Calculations on the (101) surface of Y3RuGe2 (Pnma) with DFT (PBEsol) yield a surface energy of 1.03 J/m2.

Calculations on HfNb3C4 (0 1 0) (No. 65) with r2SCAN meta-GGA yield a surface energy of 1.60 J/m2.